Calculated properties

Crystal; Symmetry; Method; Computed band gap [eV]
orthorhombic ZrPt2Cu; No. 59; r2SCAN meta-GGA; 0.00